Simulation summary

crystal & symmetry & theory & formation enthalpy [eV atom⁻¹] \\
\hline
Ni3Re4Mo & Amm2 & r2SCAN & 0.02 \\